Task: estimate the rev-vdW-DF2//r²SCAN+rVV10 result for the reaction triazole → C2H3N3* (with its ring open; triazole = 1,2,4-triazole) on pristine (100) surface of TiN (slab cell with a surface area of 1.16 nm²) (remark: r2SCAN+rVV10 missed its lab check on barriers).
Answer: activation barrier relative to the adsorbed state 1.26 eV and energy of the transition state with respect to the separated reactants 0.23 eV

Q: What does transition-state theory on rev-vdW-DF2//r²SCAN+rVV10 give for the reaction [C4H9S]* + HfCl4 → Cl* + [C4H9S]HfCl3 at a full inhibitor layer of butanethiol (bound by BuSH → C4H9S* + H*; 0.7 per nm²) on dried non-crystalline SiO₂ featuring exposed, strained Si sites and free OH groups at an areal density of 1.4 nm⁻² (supercell area 1.45 nm², p_gas = 10 Pa) (remark: not checked against measurements; one patch of a glass that a learned potential made; the slab has a lower form; with estimated vibrations)?
A: The log10 of the site-normalized net reaction rate in s⁻¹ at 150 °C, with competing channels neglected is -8.3, the log10 of the site-normalized net reaction rate in s⁻¹ at 250 °C, with competing channels neglected is -6.9 and the log10 of the site-normalized net reaction rate in s⁻¹ at 350 °C, with competing channels neglected is -5.9.

Q: What does r²SCAN on r²SCAN+rVV10 geometries give for the reaction P=O + H2O → P(OH)-OH of one molecule with one P=O bond in B/P co-doped amorphous silica (3 B and 2 P per 14 Si, Si₂₈B₆P₄O₇₅ supercell) (at one 1.45 Å bond picked as typical, with the attacked P bonded to O at 1.45, O at 1.57, O at 1.57 and O at 1.58 Å, and the double bond's O to P at 1.45 Å, the 1st of 2 such) (remark: barely checked against measurements; the glass is a bond-switching model; other bonds change too; probably about 0.2 eV too low, to judge by coupled cluster on molecules; includes the molecule's move from another atom, where it may react more easily)?
A: The barrier to reaction from the molecule's energetically most favourable state beside the bond is 1.51 eV.

Task: estimate the rev-vdW-DF2 result for NH₃* → NH₂* + H* on Cp-precovered Ru(0001) (1.9 Cp/nm²) (lateral cell area: 1.59 nm²) (remark: this method missed its lab check on clean surfaces' barriers).
Answer: E_TS − E_IS, with the adsorbed reactant as initial state 1.08 eV and transition-state energy relative to the separately adsorbed products 1.48 eV

Q: What does r²SCAN ΔSCF on r²SCAN+rVV10 geometries give for an F atom (bonded to Mo; F-Mo 1.85 Å) of intact adsorbed MoF6 on bare Rh(111) slab (θ = 1.01 nm⁻²) (remark: not checked against measurements)?
A: The ΔE_B(F 1s) relative to Mo-bonded F in MoF₆ gas with the surface's pre-adsorption work function added is -4.60 eV, the F 1s BE shift, initial-state part (adsorbate-free surface WF added, reference: F bonded to Mo in gas-phase MoF₆) is -1.96 eV and the final-state contribution to the F 1s core-level shift relative to F bonded to Mo in gas-phase MoF₆, with the work function of the adsorbate-free surface added is -2.64 eV.

Task: estimate the GGA-PBEsol result for a Co_Ti center in cubic CTi (remark: not checked against measurements).
Answer: one third of the trace of the isotropic elastic dipole tensor, Tr(P)/3 (positive if the defect expands the lattice) -6.3 eV

Task: estimate the LAK on r²SCAN geometries result for an O atom (bonded to 1 In and 2 Ga at 1.86 to 2.12 Å) in amorphous InGaZnO4 of low density (4.75 g/cm³) (defect-free, quenched sample 1) (remark: such values missed their lab check; a learned potential made the glass).
Answer: NQCC C_Q for ¹⁷O 4.61 MHz

Task: estimate the ωB97M-V//ωB97X-D3(BJ) result for the reaction CH₂CN(g) → CN(g) + CH₂(g) (parent molecule: cyanomethyl radical) (remark: not checked against measurements; unsure, as CCSD(T) disagrees).
Answer: energy required to break the bond at T = 0 K 6.17 eV

Task: estimate the LAK on r²SCAN geometries result for a Ga atom (bonded to 5 O at 1.93 to 2.00 Å) in amorphous phase of In-Ga-Zn-O with 1:1:2 cation stoichiometry (quenched structure 1, no defects) (remark: such values missed their lab check; a learned potential made the glass).
Answer: nuclear quadrupole coupling constant C_Q of ⁷¹Ga 18.1 MHz

Task: estimate the HSE06-D3(BJ)//r²SCAN+rVV10 result for the reaction Zn(OCH3)* + F* + CH3OH(g) → Zn(OCH3)2* + HF(g) at a top Zn atom (originally bonded to 5 F) on ZnF2(110) (1.65 nm² cell) (remark: not checked against measurements).
Answer: ΔE of ligand uptake 0.18 eV

Q: What does PBEsol + Boltzmann transport with a constant mean free path give for AlPt₂ (Pnma, orthorhombic) (r2SCAN-relaxed structure, b < a < c) (remark: the same calculation in r2SCAN missed its lab check)?
A: The apparent carrier density 1/(e·abs(⟨R_H⟩)) at 295 K is 5.61 ×10²² cm⁻³ and the ratio of Hall mobility to mean free path (in nm) at 295 K is 0.702 cm² V⁻¹ s⁻¹.

Task: estimate the rev-vdW-DF2 result for single Pd atom on S-deficient freestanding monolayer 1H-NbS₂, one S atom removed from the top surface (at the saddle point for penetration through the sheet).
Answer: Δz from the sheet mid-plane (positive upward) -0.22 angstrom, Bader charge on the Pd atom -0.10 e, μ_Pd (Hirshfeld) 0.00 Bohr magnetons, net spin moment 0 Bohr magnetons, minimum Pd–S separation 2.31 angstrom and minimum Pd–Nb separation 2.72 angstrom

Task: estimate the RPBE result for C at the Σ3 (112)[1-10] symmetric tilt grain boundary in bcc Mo (one solute atom per 0.73 nm²) (remark: only its sign in r2SCAN was checked against measurements).
Answer: Rice-Wang change in cleavage work per impurity atom (negative when embrittling), impurity at its minimum-energy site on either cleaved surface -0.20 eV

Q: What does RPBE//r²SCAN+rVV10 give for the reaction Ag* + Cl* + Hacac(g) → Ag(acac)* + HCl(g) at a top Ag atom (originally bonded to 4 Cl) on (100) AgCl (A = 1.81 nm² per surface cell) (remark: not checked against measurements; the whole slab distorted, so it may not be the real surface)?
A: The ΔE of ligand uptake is 1.57 eV.

Q: What does r²SCAN+rVV10 give for one Sc atom on defect-free freestanding single-layer 1T-PtSe₂ (remark: this method missed its lab check)?
A: The E_b at the lowest-energy site, relative to the free atom (positive = bound) is 5.81 eV and the lowest-energy-site energy with respect to bulk scandium is -1.61 eV.

Q: What does r²SCAN on r²SCAN+rVV10 geometries give for a free-standing (001) slab of tetragonal (P42/nmc) Hf₀.₅Zr₀.₅O₂ with 6 cation layers (Miller indices referred to a 3.6 × 3.6 × 5.2 Å cell, alternating Hf and Zr planes, 1 HF adsorbed per 26 Å² cell on each surface) (remark: not checked against measurements)?
A: The energy of the parent bulk crystal relative to the bulk monoclinic (P21/c) phase is 113.7 meV per cation.

Task: estimate the r²SCAN + SOC result for WCoP (Pnma) (r2SCAN structure, axes b < a < c).
Answer: areal ballistic conductance for transport normal to the (001) plane 0.314 ×10¹⁵ S/m², areal ballistic conductance for transport normal to the (100) plane 0.191 ×10¹⁵ S/m², areal ballistic conductance for transport normal to the (010) plane 0.413 ×10¹⁵ S/m², areal ballistic conductance for transport normal to the (110) plane 0.359 ×10¹⁵ S/m², areal ballistic conductance for transport normal to the (101) plane 0.268 ×10¹⁵ S/m² and areal ballistic conductance for transport normal to the (011) plane 0.387 ×10¹⁵ S/m²

Task: estimate the ωB97M-V//ωB97X-D3(BJ) result for the gas-phase dissociation W(vinyl)F5⁺ (rearranged) → W(vinyl)F4 + F⁺ (remark: not checked against measurements).
Answer: dissociation energy at 0 K 12.25 eV

Task: estimate the PBE0-D3(BJ)//ωB97X-D3(BJ) result for homolytic cleavage of the Sc–Cl bond in gaseous ScCl (remark: not checked against measurements; a ground state's spin is unsure).
Answer: energy required to break the bond at T = 0 K 4.64 eV

Q: What does optB88-vdW//rev-vdW-DF2 give for C₂H₄ adspecies on the Al termination of RuAl(100) (remark: the same calculation in rev-vdW-DF2 missed its lab check)?
A: The E_ads (negative if bound) is -1.02 eV and the formation energy ΔE_f with respect to gaseous CH₄ and H₂ is 1.30 eV.

Task: estimate the B3LYP-D4/C-PCM result for the first transition state in the aqueous oxidation of the Si-H bond of Si(GeH3)3-H (a cluster model of SiGe) by HO2⁻ (3 further explicit waters, etchant at 1 mol/L, multistep oxidation; at this point: Si-O forms).
Answer: length of the Si–H bond to the leaving group 1.531 angstrom, magnitude of the imaginary wavenumber 81 cm⁻¹, Si-O distance (forming bond) 2.277 angstrom and ∠(forming bond, bond to LG) 177 degrees

Task: estimate the r²SCAN result for an In atom (neighbours O at 2.08, 2.11, 2.12 and 2.18 Å; nearest metal Zn at 2.96 Å; 2.19 Å from the defect) with the most spin in its sphere at an O vacancy holding one H (charge 0; as H on metal; the missing O was bonded to 1 In, 1 Ga and 1 Zn; nearest metals Zn at 1.9 Å, Ga at 1.9 Å, In at 2.2 Å, Ga at 3.3 Å and Ga at 3.8 Å) in amorphous phase of In-Ga-Zn-O with 3:2:1 cation stoichiometry (remark: a learned potential made the glass; this form is never the stable one in HSE06).
Answer: spin-up minus spin-down s-electron count in the atomic PAW sphere 0.071 electrons, p-projected spin density integrated over the atomic PAW sphere 0.057 electrons and local d spin magnetization in the PAW sphere 0.010 electrons

Task: estimate the rev-vdW-DF2 result for the reaction Ta(NH)I4* → Ta(NH)I3* + I* on N-terminated ε-TaN(10-11) (remark: a reactant or product has no intact minimum).
Answer: transition-state Ta–I bond length for the bond being broken 3.58 angstrom, ν‡ (magnitude of the imaginary frequency, fixed slab) 27 cm⁻¹, total net Bader charge of the adsorbed species in the TS geometry -1.12 e and zero-point energy correction to the forward activation energy 0.00 eV

Task: estimate the ωB97M-V//r²SCAN+rVV10 result for the reaction O-H* + Hf(MeCp)2Me(OMe) → O-Hf(MeCp)2(OMe)* + CH4 (Hf(MeCp)2Me(OMe) = methoxo(methyl)bis(methylcyclopentadienyl)hafnium) at a full inhibitor layer of acetylacetone (enol) (bound by Hacac + OH* → C5H7O2* + H2O; 3.3 per nm²) on amorphous HfO₂ with 6.7 OH per 100 Å² of surface (slab cell with a surface area of 1.19 nm²) (remark: not checked against measurements; a surface atom is drawn up, over an unknown barrier; one patch of a glass that a learned potential made).
Answer: reaction energy from the separated reactants to the adsorbed products 0.09 eV